First-principles data

We ran r²SCAN on Li2Rb2GeO4 [C2/m] and found that its formation energy from the elements is -1.75 eV per atom.

When NiLaCa2Sr [P4/mmm] is calculated with MS-B86bl, the formation energy from the elements is -0.05 eV per atom.

We ran HSE on Zn5S4Se [Cm] and found that its formation energy from the elements is -0.95 eV per atom.

When Al2NiY [Cmcm] is calculated with PET-OMat-S (machine-learned potential), the formation energy from the elements is -0.65 eV per atom.

We ran GGA-PBEsol on VHf3Si4 [Pmmm] and found that its formation energy from the elements is -0.44 eV per atom.

We ran r²SCAN on TiScP [P4/nmm] and found that its formation energy from the elements is -1.26 eV per atom.

We ran TM on Rh4Ru2Sc3Zr3 [I4/mmm] and found that its formation energy from the elements is -0.81 eV per atom.

When Ti3HfN4 [Pmmm] is calculated with PET-OMAD-S (machine-learned potential), the formation energy from the elements is -1.94 eV per atom.

We ran rVV10 on Hf3S2Se2Te2 [P3m1] and found that its formation energy from the elements is -1.23 eV per atom.

When AlIn2As2P [Cm] is calculated with r²SCAN, the formation energy from the elements is -0.47 eV per atom.

We ran GGA-PBEsol on NbReS3Se [P3m1] (remark: doubtful: it includes the strain energy of another functional's geometry) and found that its formation energy from the elements is -0.71 eV per atom.

When MgHg2PbTe4 [I-4] is calculated with LDA (remark: doubtful: it includes the strain energy of another functional's geometry), the formation energy from the elements is -0.24 eV per atom.

We ran r²SCAN on LaMo2Si2C [P4/mmm] and found that its formation energy from the elements is -0.53 eV per atom.

When MoW3O8 [Pmm2] is calculated with HSE06+D3(BJ), the formation energy from the elements is -1.83 eV per atom.

We ran MS-PBEl on Lu2AsBi [R-3m] and found that its formation energy from the elements is -1.09 eV per atom.

When TlKRb2Cl4 [P2/m] is calculated with HSE, the formation energy from the elements is -1.83 eV per atom.

We ran TM on Ti4O [Pm-3m] and found that its formation energy from the elements is -1.16 eV per atom.

When AgNaN2O6 [R-3] is calculated with MACE-MPA-0 (machine-learned potential), the formation energy from the elements is -0.79 eV per atom.

When CuSrSi [I41md] is calculated with PET-MAD-S 1.6 (machine-learned potential), the formation energy from the elements is -0.36 eV per atom.

We ran GGA-PBEsol on Y3LaO6 [R3] and found that its formation energy from the elements is -3.56 eV per atom.

We ran GGA-PBEsol on B2NP [P-4m2] and found that its formation energy from the elements is -0.46 eV per atom.

When Li2TiF6 [P-31m] is calculated with r²SCAN-L, the formation energy from the elements is -3.37 eV per atom.

We ran LDA on In4C2SSe [I-4] and found that its formation energy from the elements is 0.16 eV per atom.

When MgPbS2 [R-3m] is calculated with PET-OMat-S (machine-learned potential), the formation energy from the elements is -0.94 eV per atom.

When AlGaNP [P3m1] is calculated with RPA@r²SCAN, the formation energy from the elements is -0.63 eV per atom.

We ran HSE on TiAg3KSe4 [P-43m] (remark: doubtful: it includes the strain energy of another functional's geometry) and found that its formation energy from the elements is -0.83 eV per atom.

When TiFeCuIn [F-43m] is calculated with r²SCAN (remark: not the ground state; doubtful), the formation energy from the elements is -0.08 eV per atom.

When Ga2In3P4Sb [R3m] is calculated with HSE, the formation energy from the elements is -0.28 eV per atom.

We ran MACE-MPA-0 (machine-learned potential) on YGe2TaO8 [I-4m2] and found that its formation energy from the elements is -2.52 eV per atom.

When HgCd6Te7 [R3m] is calculated with r²SCAN, the formation energy from the elements is -0.51 eV per atom.

We ran rev-vdW-DF2 on InLi2 [I4/mmm] and found that its formation energy from the elements is -0.28 eV per atom.

We ran r²SCAN on Sr2SbSnP [P21/m] and found that its formation energy from the elements is -0.94 eV per atom.